At the WC level, SbFeNi2O6 (R3) (remark: doubtful) shows an electronic density of states near the Fermi level (within about 0.2 eV) of 0.399 states/eV per atom and a spin polarization near E_F of -99.93 %.